First-principles data

AsTaO4 in Cmc2_1, orthorhombic; r²SCAN+D3(BJ)-ATM (remark: doubtful: it includes the strain energy of another functional's geometry); energy of formation -2.2 eV/atom
hafnium zirconium ruthenium nitride (Hf2ZrRuN4) in P-6m2, hexagonal; PET-MAD-S 1.6 (machine-learned potential); lowest optical phonon at the zone centre (negative if imaginary) -327.7 cm⁻¹